PaSbSe$_4$ [C2/m] by r²SCAN+rVV10 → E$_{form}$ -0.97 eV atom⁻¹
manganese tin bromide MnSnBr$_4$ [C2/m] by r²SCAN+U+rVV10 → E$_{form}$ -1.00 eV atom⁻¹
La$_{0.267}$Y$_{0.733}$Ir$_3$B$_2$ [P6/mmm], disordered solid solution by r²SCAN → E$_{form}$ -0.74 eV atom⁻¹
SrMo$_{0.75}$Fe$_{0.25}$O$_3$ [P4/mmm], disordered solid solution by r²SCAN+U → E$_{form}$ -2.59 eV atom⁻¹
Ba$_{1.5}$Sr$_{0.5}$CuO$_3$ [Immm], disordered solid solution by r²SCAN → E$_{form}$ -2.21 eV atom⁻¹
Sr$_{0.667}$Ca$_{0.333}$Ta$_2$O$_6$ [Pnma], disordered solid solution by r²SCAN → E$_{form}$ -3.29 eV atom⁻¹
wurtzite CdS by r²SCAN+rVV10 → E$_{form}$ -0.79 eV atom⁻¹ [experimental value: formation enthalpy -149.4 kJ/mol (hexagonal, 298 K)]
bismuth manganese chloride BiMnCl$_6$ [C2] by r²SCAN+U+rVV10 → E$_{form}$ -1.17 eV atom⁻¹
BaAgBi0.5P0.5 [P63/mmc], random alloy by r²SCAN+rVV10 → E$_{form}$ -0.81 eV atom⁻¹
SnTe$_{0.5}$Sb$_{0.5}$ [Fm-3m], disordered solid solution by r²SCAN+rVV10 → E$_{form}$ -0.12 eV atom⁻¹
barium tin phosphide Ba$_3$Sn$_2$P$_4$ [P2$_1$/c] by r²SCAN+rVV10 → E$_{form}$ -0.96 eV atom⁻¹
C$_7$H$_7$CeN$_2$O$_8$ [P-1] by r²SCAN+rVV10 → E$_{form}$ -1.01 eV atom⁻¹
Cu$_{0.65}$Ag$_{0.35}$GaTe$_2$ [I-42d], disordered solid solution by r²SCAN+rVV10 → E$_{form}$ -0.31 eV atom⁻¹
Hf0.1Ti0.9S3 [P21/m], random alloy by r²SCAN+rVV10 → E$_{form}$ -1.18 eV atom⁻¹
promethium samarium oxide Pm$_3$SmO$_6$ [R-3] by r²SCAN → E$_{form}$ -3.67 eV atom⁻¹
Bi$_2$(SeO$_3$)$_3$ [P2$_1$/c] by r²SCAN → E$_{form}$ -1.05 eV atom⁻¹ [experimental value: Bi2(SeO3)3 (phase not stated): formation enthalpy -1401.8 kJ/mol (298.15 K, solution calorimetry)]